Computed values

Si at the Σ17 (530)[001] symmetric tilt grain boundary in bcc Mo, one solute atom per 0.87 nm² by r2SCAN (remark: not checked against measurements) => ΔE$_{seg}$,FS from substitutional bulk Mo, solute in as-cleaved position, negative if bound -1.54 eV
silicon, Mg interstitial ($\mathrm{Mg_{i}}$), most stable geometry for each charge state by HSE06 (remark: unreliable, as a carrier is only weakly bound) => (+1/0) charge transition level above the VBM at +1.5% hydrostatic volume change 1.162 eV